DFT results

1. (110)-oriented Pb$_5$Ba$_3$ surface in Cmcm, 14.0 Å slab: r2SCAN+SOC (remark: doubtful: it includes the strain energy of another functional's geometry) surface energy σ 0.44 J/m²